{"compound": "β-Si3N4(10-10) with 4.5 NH2 and 4.5 NH per nm², after adsorbing 0.8 HF per nm²", "system": "surface unit cell of 1.32 nm²", "method": "r2SCAN+rVV10", "n_bb,broken per simulation cell": 0}